Q: What does HSE06 on r2SCAN geometries give for an In atom (neighbours O at 2.12, 2.15, 2.17, 2.17 and 2.31 Å; nearest metal Zn at 3.09 Å; 4.99 Å from the defect) at an O vacancy (charge +1; the missing O was bonded to 2 In and 1 Ga; nearest metals Ga at 1.9 Å, In at 2.1 Å, In at 3.0 Å, Ga at 3.7 Å and Ga at 3.7 Å) in InGaZnO$_4$ in the amorphous phase (remark: a learned potential made the glass; it may ionize in a larger cell; this form is never the stable one in HSE06)?
A: The integrated s spin density within the atom's PAW sphere is 0.007 electrons, the atomic p spin population (PAW sphere) is 0.002 electrons and the local d spin magnetization in the PAW sphere is 0.001 electrons.